Simulation summary

When a surface Si atom (bonded to 3 Si, and to Ni of the adsorbate; level with the adsorbate-free surface's top heavy atom) beside the adsorbed product of the step Si-H* + Ni(iPr-amd)2 → Si-Ni(iPr-amd)* + HiPr-amd (iPr-amd = N,N'-diisopropylacetamidinato) on dimerized Si(100) (2×1) with a monolayer of H, one on each dimer atom (θ = 0.85 nm⁻²) is calculated with PBEsol ΔSCF on r²SCAN+rVV10 geometries (remark: its lab check passed, but had no case like this; the product may have lower forms), the core-level Si 2p3/2 binding energy (from the vacuum level of the adsorbate-free surface, calibrated to one measured line) is 103.67 eV and the core-level Si 2p3/2 binding-energy shift (relative to the substrate's own line) is -0.33 eV.
We ran HSE06 ΔSCF on r²SCAN+rVV10 geometries on a surface Si atom (bonded to 2 Si and Ge, and to F of the adsorbate; 0.4 Å below the adsorbate-free surface's top heavy atom) beside reacted ClF3 (split into Cl (on Ge) and 3 × F (on Si)) on (100)-oriented Si$_{0.5}$Ge$_{0.5}$ with a bare surface (tilted dimers, p(2×2) superstructure) (θ = 0.82 nm⁻²) (remark: one random arrangement of the alloy; other products may be lower) and found that its core-level Si 2p3/2 binding energy (from the vacuum level of the adsorbate-free surface, calibrated to one measured line) is 104.81 eV and its core-level Si 2p3/2 binding-energy shift (relative to the substrate's own line) is 0.58 eV.
We ran r²SCAN ΔSCF on r²SCAN+rVV10 geometries on a surface Si atom (bonded to 2 Si and 4 Ti, and to Si of the adsorbate; 0.1 Å above the adsorbate-free surface's top heavy atom) beside reacted SiMe2Cl2 (split into C2H6ClSi (on Si and Ti) and Cl (on Ti)) on clean C54-TiSi$_2$(001) slab (θ = 0.64 nm⁻²) (remark: its lab check passed, but had no case like this; the thin slab distorts; the surface is metastable, as it has a lower form; other products may be lower) and found that its core-level Si 2p3/2 binding energy (from the Fermi level, calibrated to one measured line) is 99.18 eV, its core-level Si 2p3/2 binding-energy shift (relative to the substrate's own line) is 0.21 eV, its initial-state part of the Si 2p3/2 shift (relative to the substrate's own line) is 0.21 eV and its final-state (screening) part of the Si 2p3/2 shift (relative to the substrate's own line) is 0.00 eV.
We ran r²SCAN ΔSCF on r²SCAN+rVV10 geometries on a surface Si atom (bonded to F and 3 O, and to N of the adsorbate; 1.2 Å below the adsorbate-free surface's top heavy atom) beside reacted Zr(NMe2)4 (split into C6H18FN3Zr (with F from the slab, on O and Si) and C2H6N (on Si)) on F-terminated α-cristobalite SiO$_2$(101) (4.9 F/nm²) (θ = 0.61 nm⁻²) (remark: its lab check passed, but had no case like this; other products may be lower) and found that its core-level Si 2p3/2 binding energy (from the vacuum level of the adsorbate-free surface, calibrated to one measured line) is 109.48 eV, its core-level Si 2p3/2 binding-energy shift (relative to the substrate's own line) is -0.30 eV, its initial-state part of the Si 2p3/2 shift (relative to the substrate's own line) is 0.08 eV and its final-state (screening) part of the Si 2p3/2 shift (relative to the substrate's own line) is -0.38 eV.
When a Si atom (bonded to N and 3 C) of intact adsorbed SiMe3(NMe2) on clean Pd(111) surface (θ = 0.95 nm⁻²) is calculated with RPBE ΔSCF on r²SCAN+rVV10 geometries (remark: its lab check passed, but had no case like this), the core-level Si 2p3/2 binding energy (from the Fermi level, calibrated to one measured line) is 100.65 eV.
We ran PBEsol ΔSCF on r²SCAN+rVV10 geometries on a surface Si atom (bonded to H and 2 N, and to O of the adsorbate; 0.1 Å below the adsorbate-free surface's top heavy atom) beside reacted O3 (split into OH (with H from the slab, on Si), O (on Si) and O (on N)) on β-Si3N4(0001) with 6.0 Si-H and 6.0 NH per nm² (coverage 0.67 per nm²) (remark: its lab check passed, but had no case like this; other products may be lower) and found that its core-level Si 2p3/2 binding energy (from the vacuum level of the adsorbate-free surface, calibrated to one measured line) is 104.58 eV and its core-level Si 2p3/2 binding-energy shift (relative to the substrate's own line) is -0.93 eV.
We ran HSE06 ΔSCF on r²SCAN+rVV10 geometries on a Si atom (bonded to 3 H and N; Si-N 1.75 Å; one of 2 alike) of intact adsorbed trisilylamine on fluorinated monoclinic HfO$_2$($\bar{1}$11) with a surface F density of 18.3 × 10¹⁴ cm⁻² (θ = 0.76 nm⁻²) (remark: its lab check passed, but had no case like this; the surface is metastable, as it has a lower form; a bond of the surface opens) and found that its core-level Si 2p3/2 binding energy (from the vacuum level of the adsorbate-free surface, calibrated to one measured line) is 106.74 eV.
When a Si atom (in C3H9Si; bonded to 3 C, and to O of the surface) of reacted SiMe3Cl (split into C3H9Si (on O) and Cl (on Y)) on fluorinated (111) face of bixbyite-structured Y$_2$O$_3$ carrying 3.1 bridging fluorine atoms per square nanometer (θ = 0.52 nm⁻²) is calculated with PBEsol ΔSCF on r²SCAN+rVV10 geometries (remark: its lab check passed, but had no case like this; other products may be lower), the core-level Si 2p3/2 binding energy (from the vacuum level of the adsorbate-free surface, calibrated to one measured line) is 105.81 eV.
When a Si atom (in H8NSi3; bonded to 3 H and N) of reacted trisilylamine (split into H8NSi3 (on Cu and O) and H (on Cu)) on clean Cu$_2$O(111) surface (θ = 0.81 nm⁻²) is calculated with r²SCAN ΔSCF on r²SCAN+rVV10 geometries (remark: its lab check passed, but had no case like this; another termination may be more stable; the surface is metastable, as it has a lower form; other products may be lower), the core-level Si 2p3/2 binding energy (from the vacuum level of the adsorbate-free surface, calibrated to one measured line) is 106.38 eV.
We ran r²SCAN ΔSCF on r²SCAN+rVV10 geometries on a surface Si atom (bonded to 3 C, and to Cl of the adsorbate; 0.1 Å below the adsorbate-free surface's top heavy atom; Si-C 1.78 to 1.87 Å, Si-adsorbate Cl 2.21 Å) beside intact adsorbed HfCl4 on clean (11$\bar{2}$0) surface of the 4H polytype of SiC (θ = 0.93 nm⁻²) (remark: its lab check passed, but had no case like this) and found that its core-level Si 2p3/2 binding energy (from the vacuum level of the adsorbate-free surface, calibrated to one measured line) is 106.26 eV, its core-level Si 2p3/2 binding-energy shift (relative to the substrate's own line) is 0.73 eV, its initial-state part of the Si 2p3/2 shift (relative to the substrate's own line) is 0.61 eV and its final-state (screening) part of the Si 2p3/2 shift (relative to the substrate's own line) is 0.12 eV.
We ran PBEsol ΔSCF on r²SCAN+rVV10 geometries on a Si atom (bonded to 2 H and 2 N, and to O of the surface) of intact adsorbed SiH2(NEt2)2 on clean MgO(100) surface (θ = 0.57 nm⁻²) (remark: its lab check passed, but had no case like this) and found that its core-level Si 2p3/2 binding energy (from the vacuum level of the adsorbate-free surface, calibrated to one measured line) is 105.21 eV.
When a Si atom (bonded to 2 H and 2 N, and to O of the surface) of intact adsorbed SiH2(NMe2)2 on bare α-Al2O3(0001) (coverage 0.73 per nm²) is calculated with r²SCAN ΔSCF on r²SCAN+rVV10 geometries (remark: its lab check passed, but had no case like this; partly dissociated, with a bond stretched by over 18%; a bond of the surface opens), the core-level Si 2p3/2 binding energy (from the vacuum level of the adsorbate-free surface, calibrated to one measured line) is 106.57 eV.
We ran PBEsol ΔSCF on r²SCAN+rVV10 geometries on a Si atom (bonded to H and 3 Cl, and to 2 O of the surface) of intact adsorbed SiHCl3 on OH-terminated m-ZrO$_2$($\bar{1}$11) (4.5 bridging OH nm⁻²) (θ = 0.75 nm⁻²) (remark: its lab check passed, but had no case like this; at best metastable, as a reacted form is lower; a bond of the surface opens) and found that its core-level Si 2p3/2 binding energy (from the vacuum level of the adsorbate-free surface, calibrated to one measured line) is 106.65 eV.
When a surface Si atom (bonded to 3 Co and 2 Si, and to I and Ti of the adsorbate; level with the adsorbate-free surface's top heavy atom; one of 2 alike) beside intact adsorbed TiI4 on Si-terminated bare CoSi$_2$(111) surface (outermost trilayer Si-Co-Si) (θ = 0.91 nm⁻²) is calculated with PBEsol ΔSCF on r²SCAN+rVV10 geometries (remark: its lab check passed, but had no case like this; partly dissociated, with a bond stretched by over 18%; at best metastable, as a reacted form is lower), the core-level Si 2p3/2 binding energy (from the Fermi level, calibrated to one measured line) is 99.33 eV and the core-level Si 2p3/2 binding-energy shift (relative to the substrate's own line) is -0.25 eV.